First-principles data

Calculations on YTi₂Ir₂ (I4/mmm, No. 139) with r²SCAN yield a formation energy of -0.92 eV per atom.
Calculations on Fe6Mn2Co (R-3) with MS0 (remark: doubtful: it includes the strain energy of another functional's geometry) yield an energy of mixing from Fe2Co and Fe2Mn in the P-3m1 structure of 6.367 meV/atom.
With GGA-PBEsol, we obtain for Lu on the Mg site in AlB2-type magnesium diboride (P6/mmm, No. 191) (1 in 24) a substitution energy of -1.73 eV.
With SevenNet-l3i5 (machine-learned potential), we obtain for N substituting for O in CsK4CuO2Se (P4/mmm) (1 in 8) a substitution energy of 4.29 eV.
With r²SCAN, we obtain for Co on the Mn site (site 4 of 4) in HfTa₃Mn₈ (P3m1, No. 156) (4.17% Co) (remark: doubtful: the cells may be in different spin or electronic states, so their differences needn't come from the stated change) a lattice constant a of 4.963 Å, a lattice constant c of 7.927 Å, a mean distance from the doped site to its 6 nearest neighbours of 2.438 Å and a change in volume per atom of -1.240 %.
With TM, we obtain for a neutral Nb vacancy defect (site 3 of 3) in Nb₂TiC₃ (C2/m, No. 12) (36-atom cell) a density of states within about 0.4 eV of the Fermi level of 0.287 states/eV per atom.
When Nb2Pt (P42/mnm) is measured, the band gap is 0 eV (a metal, no gap). With r²SCAN, we obtain for Nb₂Pt (C2/m, No. 12) a calculated band gap of 0.00 eV.
Calculations on P on the Ge site (site 3 of 5) in Ge₅Si₂C (Pm, No. 6) (1 in 20) with GGA-PBEsol yield a density of states within about 0.4 eV of the Fermi level of 0.165 states/eV per atom.
With GGA-PBEsol, we obtain for a neutral S-on-Te antisite in MoWS2Te2 (P-6m2) (24-atom cell, from the pure elements) (remark: doubtful: it includes the strain energy of another functional's geometry) a formation energy of -1.60 eV.
Calculations on the (112̄0) surface plane of cesium hexafluoroplatinate(IV) (P3̄m1, No. 164) (9.3 Å film) with r²SCAN yield a surface energy of 0.36 J/m².
With r2SCAN+rVV10+SOC, we obtain for MgPdGa (Pnma, No. 62) a density of states within about 0.4 eV of the Fermi level of 0.294 states/eV per atom.
With HSE12s, we obtain for a sheet of MgBi₂F₁₂ (P1̄, No. 2) (1 layer) a calculated smallest direct gap of 5.516 eV.
With r2SCAN+SOC, we obtain for Y₂PtNi₃Si₄ (P4̄m2, No. 115) a density of states within about 0.4 eV of the Fermi level of 0.443 states/eV per atom.
With r2SCAN+SOC, we obtain for a neutral In vacancy defect in Y₃Pt₂AgIn₃ (P31m, No. 157) (27-atom cell, from the pure elements) (remark: doubtful: it includes the strain energy of another functional's geometry) a formation energy of 1.32 eV.
Calculations on Y2Sc4O9 (Cm) with r2SCAN+rVV10 yield a calculated widest gap near the Fermi level of 4.139 eV and a calculated gap between filled and empty levels of 4.139 eV.
With HISS, we obtain for LaAg₅Zn₇ (C2, No. 5) a density of states within about 0.4 eV of the Fermi level of 0.379 states/eV per atom.
With r²SCAN, we obtain for a neutral interstitial O atom in Hf₃Zr₃CN₅ (Pmm2, No. 25) (24-atom cell, from the pure elements) a formation energy of -0.28 eV.
With r²SCAN, we obtain for H on the O site in corundum-type vanadium sesquioxide (R3̄c, No. 167) (1 in 24) a density of states within about 0.4 eV of the Fermi level of 0.437 states/eV per atom, a spin polarisation near the Fermi level of 99.02 %, a net spin moment of the cell of 33 μB and a largest spin moment on one atom of 1.762 μB.
With LDA, we obtain for vanadium on the Si site in silicon disulfide (P2₁/c, No. 14) (1 in 12) (remark: doubtful) a calculated widest gap near the Fermi level of 1.130 eV.
Calculations on Re substituting for Zr in rock-salt ZrN (Fm-3m) (1 in 16) with r²SCAN yield a lattice constant a of 4.567 Å, a mean distance from the doped site to its 6 nearest neighbours of 2.282 Å and a change in volume per atom of -1.259 %.
Calculations on I on the Te site (site 5 of 6) in ordered Cd₀.₃₇₅Zn₀.₆₂₅Te (Pmm2, No. 25) (1 in 16) with TM (remark: doubtful: it includes the strain energy of another functional's geometry) yield a substitution energy of 0.83 eV.
With LDA, we obtain for LaCuS₂ (112̄0) (P3m1, No. 156) (8.1 Å film) (remark: doubtful: it includes the strain energy of another functional's geometry) a surface energy of 0.64 J/m².
Calculations on RbScGeBr₆ (112̄0) (P312, No. 149) (14.0 Å film) with GGA-PBEsol yield an electron affinity of 3.75 eV.
Calculations on Y₂Sb (100) (P4/nmm, No. 129) (6.6 Å film) with r²SCAN yield a surface energy of 1.02 J/m².
Calculations on the (110) surface of Hf5Ru4In (P4/mmm) (9.0 Å film) with HISS (remark: doubtful: it includes the strain energy of another functional's geometry) yield a surface energy of 2.36 J/m².
With HSE06, we obtain for a neutral S vacancy defect (site 1 of 5) in ordered PbS₀.₉Se₀.₁ (C2/m, No. 12) (40-atom cell) a calculated widest gap near the Fermi level of 0.360 eV and a calculated gap between filled and empty levels of 0.360 eV.
With PBEsol+SOC, we obtain for TiVAl₂ (P4/mmm, No. 123) a calculated band gap of 0.00 eV.
With r²SCAN, we obtain for the (100) surface of Sn2SbSe4 (Fdd2) (10.4 Å film) a surface energy of 0.25 J/m².
Calculations on KLi2LaI6 (R3) with MACE-MPA-0 (machine-learned potential) yield a shear modulus (Hill average) of 4.25 GPa, a Young's modulus (Hill average) of 11.47 GPa, an elastic constant C11 of 20.78 GPa, an elastic constant C12 of 12.52 GPa, an elastic constant C13 of 7.44 GPa and an elastic constant C33 of 19.24 GPa.
With HISS, we obtain for La₅PSe₄ (110) (I4/mmm, No. 139) (9.0 Å film) a density of states within about 0.2 eV of the Fermi level of 0.335 states/eV per atom.
Calculations on ZrIrCu (100) (Cmcm, No. 63) (8.4 Å film) with HSE03 yield a density of states within about 0.2 eV of the Fermi level of 0.511 states/eV per atom.
With optB88-vdW, we obtain for a neutral S vacancy (next to 1 Nb and 2 Sn) in a sheet of NbSn2S6 (27-atom cell) a density of states within about 0.4 eV of the Fermi level of 0.263 states/eV per atom.